{"compound": "Hf4SnS3Se7", "space_group": "P3m1", "system": "substitutional Nb on the Hf site (Nb_Hf) (site 2 of 4), 1-in-12 replacement", "method": "r²SCAN+D3(BJ)", "a [Å]": 3.713, "c lattice constant [Å]": 30.57, "mean distance between the dopant and its 6 nearest neighbours [Å]": 2.582, "relative change in volume per atom [%]": -0.766}
{"compound": "stannite Cu2CdSiTe4", "system": "substitutional Sb on the Cd site (Sb_Cd), 1-in-4 replacement", "method": "DFT (r2SCAN)", "a [Å]": 6.245, "c lattice constant [Å]": 11.68, "mean distance between the dopant and its 4 nearest neighbours [Å]": 2.986, "relative change in volume per atom [%]": 1.666}
{"compound": "Y3Zn2Al7", "space_group": "R-3m", "method": "DFT (r2SCAN)", "a [Å]": 5.523, "c lattice constant [Å]": 25.73}
{"compound": "Sc6RuTe2", "space_group": "P31m", "method": "DFT (r2SCAN)", "a [Å]": 7.732, "c lattice constant [Å]": 3.841}
{"compound": "CuMnRhSe4", "space_group": "Imma", "system": "substitutional Sb on the Se site (Sb_Se) (next to 1 Cu, 2 Mn and 1 Rh), 1-in-16 replacement", "method": "DFT (r2SCAN)", "remark": "not the ground state", "a [Å]": 7.267, "b-axis lattice constant [Å]": 7.434, "c lattice constant [Å]": 10.36, "mean distance between the dopant and its 4 nearest neighbours [Å]": 2.621, "relative change in volume per atom [%]": 0.965}
{"compound": "Cd4S2SeTe", "space_group": "Amm2", "method": "DFT (r2SCAN)", "a [Å]": 4.332, "b-axis lattice constant [Å]": 8.660, "c lattice constant [Å]": 12.19}
{"compound": "ordered Cd0.5Zn0.5S", "space_group": "P3m1", "method": "DFT-PBEsol", "a [Å]": 3.932, "c lattice constant [Å]": 19.57}
{"compound": "Co3PdNi4", "space_group": "Pmm2", "system": "Cu substituting for Pd, 1 in 4", "method": "DFT (r2SCAN)", "a [Å]": 2.491, "b-axis lattice constant [Å]": 3.526, "c lattice constant [Å]": 10.10, "mean distance between the dopant and its 12 nearest neighbours [Å]": 2.546, "relative change in volume per atom [%]": -1.137}